Calculated properties

[PBEsol] Al-site Zn at the [001] symmetric tilt Σ5 (310) boundary in the L1₂ intermetallic Al₃Sc, solute coverage of one atom per 1.06 nm² (remark: not checked against measurements): Rice-Wang change in work of separation per solute atom, solute at its most stable site on either fracture surface (negative if embrittling) = 0.13 eV
[harmonic transition-state theory on r²SCAN+rVV10//rev-vdW-DF2] surface step Ru(chd)* + O* → Ru* + cyclo[CH(O)CH₂CH₂CHCHCH]* on the Ru(101̄1) surface, chd: 1,3-cyclohexadiene (remark: the same calculation in rev-vdW-DF2 missed its lab check on barriers; an adsorbate's ring lies on the surface, and has nearly left its metal; the saddle is only one stage's, and another may be higher; DFT didn't follow the whole path): log10(kf/s⁻¹) at 200 °C, per site at unit coverages = -9.4, log10(kf/s⁻¹) at 300 °C, per site at unit coverages = -5.6, log10(kf/s⁻¹) at 400 °C, per site at unit coverages = -2.9
[r²SCAN on HSE06 geometries] rutile GeO2 (P42/mnm), Ga on Ge's site next to Si on Ge's site, charge +1, spin 1, about Cs symmetry, nucleus: O with 2 Ge at 1.98 to 2.01 Å and 1 Ga at 2.10 Å, with the most spin (remark: in a test radical the isotropic part was over 25% off the all-electron value): isotropic part of the ¹⁷O hyperfine tensor = -38.0 MHz, axial component of the ¹⁷O hyperfine tensor, (A∥ − A_iso)/2 = -47.6 MHz
[harmonic transition-state theory on RPBE//rev-vdW-DF2] surface dissociation step HfH(NH₂)Cl₂* + * → Hf(NH₂)Cl₂* + H* on Hf/N-terminated HfN(100): log10(k1/s⁻¹), forward step, T = 200 °C = -2.0, log10(k1/s⁻¹), forward step, T = 300 °C = 0.7, log10(k1/s⁻¹), forward step, T = 400 °C = 2.7, log10 of the reverse reaction rate per site in s⁻¹ at unit coverages and 300 °C = 8.6